crystal	case	theory	remark	initial-state Zn 1s binding-energy shift (relative to its element's mean in the defect-free film) [eV]	initial-state Zn 1s binding-energy shift (relative to the same atom without the defect) [eV]
InGaZnO4 (amorphous, quench rate = 3 K/ps)	Zn atom (bonded to 4 O; 3.12 Å from the defect) at an O vacancy (charge 0; the missing O was bonded to 1 Ga and 3 Zn; nearest metals Ga at 1.6 Å, Zn at 1.8 Å, Zn at 1.8 Å, Zn at 3.1 Å and Ga at 3.4 Å)	r2SCAN	not checked against measurements; a learned potential made the glass; with the core hole its sign may differ	0.58	0.49